At the PET-OMat-S (machine-learned potential) level, a zinc-for-silicon substitution (site 1 of 2) in alpha-Si3N4 [P31c] (1 in every 12 substituted) shows an energy of substitution of 6.1 eV.